Calculated properties

Q: What does hybrid DFT (HSE06) give for K2NaTa3O9 in P-3m1?
A: The calculated energy gap is 3.64 eV.

Task: estimate the DFT (PBEsol) result for CaCuSiGe₂ in I4mm.
Answer: calculated energy gap 0.00 eV